DFT results

Formula; Symmetry; Theory; Result
Nb2Co2Pd; P4/mbm; DFT (r2SCAN); resistivity times mean free path along worst axis 21.7 ×10⁻¹⁶ Ω m²
HfPd6Sb; P4/mmm; DFT (r2SCAN); resistivity times mean free path along worst axis 28.1 ×10⁻¹⁶ Ω m²
Mg7Al3; C2/m; DFT (r2SCAN); resistivity times mean free path along worst axis 12.8 ×10⁻¹⁶ Ω m²
ScTe4; P4/mcc; r2SCAN+rVV10; resistivity times mean free path along worst axis 238 ×10⁻¹⁶ Ω m²
In12Ga2Sn5; C2/m; DFT (r2SCAN); resistivity times mean free path along worst axis 20.9 ×10⁻¹⁶ Ω m²
Mo2AlSi3; P4mm; DFT (r2SCAN); resistivity times mean free path along worst axis 37.7 ×10⁻¹⁶ Ω m²
La4RuPt; C2/c; DFT (r2SCAN); resistivity times mean free path along worst axis 35.3 ×10⁻¹⁶ Ω m²
LaCuGaAl; R3m; DFT (r2SCAN); resistivity times mean free path along worst axis 23.5 ×10⁻¹⁶ Ω m²
GaSn2; C2/m; DFT (r2SCAN); resistivity times mean free path along worst axis 8.05 ×10⁻¹⁶ Ω m²
EuCr2As2; I4/mmm; DFT (r2SCAN); resistivity times mean free path along worst axis 38.4 ×10⁻¹⁶ Ω m²
Sc5Pd2Pt5; C2/m; DFT (r2SCAN); resistivity times mean free path along worst axis 20.6 ×10⁻¹⁶ Ω m²
La6Au2S; P21/c; DFT (r2SCAN); "resistivity times mean free path along worst axis 54.0 ×10⁻¹⁶ Ω m²; spin polarisation of current 4 %"
V10Mn; C2/m; DFT (r2SCAN); resistivity times mean free path along worst axis 12.7 ×10⁻¹⁶ Ω m²
Dy4BIBr4; C2/m; r2SCAN+rVV10; resistivity times mean free path along worst axis 180 ×10⁻¹⁶ Ω m²
Y5GeBi4; I4/m; r2SCAN+rVV10; resistivity times mean free path along worst axis 37.2 ×10⁻¹⁶ Ω m²
Cr2MnRu; P4mm; DFT (r2SCAN); "resistivity times mean free path along worst axis 61.9 ×10⁻¹⁶ Ω m²; spin polarisation of current 1 %"
HfTi2Ir2In3; Amm2; DFT (r2SCAN); resistivity times mean free path along worst axis 66.6 ×10⁻¹⁶ Ω m²
Y6Pd2Zn; Immm; DFT (r2SCAN); resistivity times mean free path along worst axis 39.9 ×10⁻¹⁶ Ω m²
TaRhPt2; Amm2; DFT (r2SCAN); resistivity times mean free path along worst axis 45.3 ×10⁻¹⁶ Ω m²
CoCrN2; R3m; DFT (r2SCAN); "resistivity times mean free path along worst axis 33.4 ×10⁻¹⁶ Ω m²; spin polarisation of current 7 %"
YPt2Al2; P4/nmm; DFT (r2SCAN); resistivity times mean free path along worst axis 34.4 ×10⁻¹⁶ Ω m²
La2CoZnN; P4/mmm; DFT (r2SCAN); "resistivity times mean free path along worst axis 19.6 ×10⁻¹⁶ Ω m²; spin polarisation of current 15 %"
Ag4ZnAl2; R-3m; DFT (r2SCAN); resistivity times mean free path along worst axis 12.1 ×10⁻¹⁶ Ω m²
ordered Hf0.25Zr0.75Nb2; R3m; DFT (r2SCAN); "resistivity times mean free path along worst axis 9.70 ×10⁻¹⁶ Ω m²; spin polarisation of current 0.0 %"
SrCa4Pd; Immm; DFT (r2SCAN); resistivity times mean free path along worst axis 33.1 ×10⁻¹⁶ Ω m²
Nb4GaC2As; P-6m2; DFT (r2SCAN); resistivity times mean free path along worst axis 47.9 ×10⁻¹⁶ Ω m²
LaRu2C2; Fddd; DFT (r2SCAN); resistivity times mean free path along worst axis 26.5 ×10⁻¹⁶ Ω m²
Hg2Tl6Te3; P-1; r2SCAN+rVV10; resistivity times mean free path along worst axis 464 ×10⁻¹⁶ Ω m²
Y2Rh5ZnGe2; P4/mbm; DFT (r2SCAN); resistivity times mean free path along worst axis 83.0 ×10⁻¹⁶ Ω m²
LaPt2In7; I4/mmm; DFT (r2SCAN); resistivity times mean free path along worst axis 27.2 ×10⁻¹⁶ Ω m²
Ti4Fe3Co2; P-3m1; DFT (r2SCAN); "resistivity times mean free path along worst axis 19.6 ×10⁻¹⁶ Ω m²; spin polarisation of current 44 %"
Pd4CuAl3; P4/mmm; DFT (r2SCAN); resistivity times mean free path along worst axis 11.5 ×10⁻¹⁶ Ω m²